Computed values

## complex of PtH<sub>2</sub>(CO)<sub>2</sub> with BH<sub>2</sub>CH<sub>3</sub> formed when PtH(CH<sub>3</sub>)(CO)<sub>2</sub> and BH<sub>3</sub> exchange ligands in the gas phase, total electron spin 0
ωB97X-D3(BJ) results
B-C distance (bond that the reaction forms): 1.60 Å
B-C Mayer bond order (bond that the reaction forms): 1.15